Simulation summary

monoclinic mercury manganese oxide Hg2Mn3O8 in C2/m was studied in r2SCAN+U, where its shear modulus of elasticity equals 38 GPa and its Young's modulus equals 104 GPa.
Within DFT-r2SCAN, hexagonal zirconium niobium nitride Zr13Nb3N16 in P-6m2 is found to have a shear modulus of elasticity of 162 GPa and a Young's modulus of 405 GPa.
Within DFT-r2SCAN, hexagonal intermetallic Ag3Zn4 in P6_3/m is found to have a shear modulus of elasticity of 31 GPa and a Young's modulus of 85 GPa.
Within DFT-r2SCAN, tetragonal intermetallic TaIr7 in P4/mmm is found to have a shear modulus of elasticity of 217 GPa and a Young's modulus of 542 GPa.
monoclinic nickel titanium oxide NiTi11O24 in C2/m was studied in DFT-r2SCAN, where its shear modulus of elasticity equals 65 GPa and its Young's modulus equals 176 GPa.
Within r2SCAN+rVV10, trigonal lead bismuth telluride PbBiTe4 in P-3m1 is found to have a shear modulus of elasticity of 20 GPa and a Young's modulus of 50 GPa.
CaGe(BO3)2 in R-3c was studied in DFT-r2SCAN, where its shear modulus of elasticity equals 64 GPa and its Young's modulus equals 168 GPa.
LuTa4Re3Os2 in R-3m was studied in DFT-r2SCAN, where its shear modulus of elasticity equals 144 GPa and its Young's modulus equals 366 GPa.
Within DFT-r2SCAN, tetragonal manganese iron chromium nitride Mn4FeCr7N12 in P4mm is found to have a shear modulus of elasticity of 162 GPa and a Young's modulus of 396 GPa.
Within r2SCAN+rVV10, orthorhombic lithium tantalum niobium oxide Li2TaNbO4 in Amm2 is found to have a shear modulus of elasticity of 119 GPa and a Young's modulus of 292 GPa.
Within DFT-r2SCAN, orthorhombic cesium copper oxide CsCu6O8 in Pmmm is found to have a shear modulus of elasticity of 21 GPa and a Young's modulus of 56 GPa.
tetragonal magnesium bismuth iodide Mg2BiI in I-42d was studied in r2SCAN+rVV10, where its shear modulus of elasticity equals 7 GPa and its Young's modulus equals 19 GPa.